With DFT (PBEsol), we obtain for the (001) face of MnNi$_{2}$ in I4$_{1}$/amd (21.5 Å thick) a workfunction of 4.68 eV. Calculations on the (110) face of rhodium dioxide (RhO$_{2}$) in Pa$\bar{3}$ (10.2 Å thick) with HSE06 hybrid DFT yield a workfunction of 6.04 eV. Calculations on the (100) face of MnAu$_{2}$Ag in I$\bar{4}$m2 (6.0 Å thick) with r2SCAN meta-GGA yield a workfunction of 4.51 eV. Calculations on a 2D form of Nb$_{2}$MoTe$_{6}$ in C2/m (1 ML) with GAM yield a workfunction of 4.59 eV. With r2SCAN meta-GGA, we obtain for a (10-10) film of Rh2In2Sn (about 8 Å thick (on the ordered crystal's own axes), with Ga for the outermost In) a workfunction of 4.59 eV. Calculations on the (311) surface of L12 NbRu3 in Pm-3m (4.6 Å film) with r2SCAN meta-GGA yield a workfunction of 4.37 eV. Calculations on the (010) face of NiCuAl in Cmcm (11.7 Å thick) with EV93 yield a workfunction of 4.25 eV. With MS-B86bl, we obtain for the (100) face of BaIn$_{2}$Ga$_{2}$ in I4/mmm (4.7 Å thick) a workfunction of 3.41 eV.